Simulation summary

- adsorbate-free GaAs(110) at an in-plane lattice strain of −3.0%, neutral Al atom on Ga's site, surface cell area 1.27 nm²: r2SCAN+rVV10 (remark: this method missed its lab check) ΔE_seg(L6→L1, the top layer), negative for favourable segregation 0.19 eV, ΔE_seg(L6→L2), negative for favourable segregation -0.02 eV, 6th-to-3rd-layer segregation energy, negative when segregation is favoured 0.01 eV, E(layer 4) − E(layer 6) 0.00 eV
- clean GaN(10-10) surface, neutral Sb atom on N's site, surface cell area 1.32 nm²: rev-vdW-DF2//r2SCAN+rVV10 (remark: r2SCAN+rVV10 missed its lab check) ΔE_seg(L6→L1, the top layer), negative for favourable segregation -5.41 eV, E(layer 4) − E(layer 6) -0.23 eV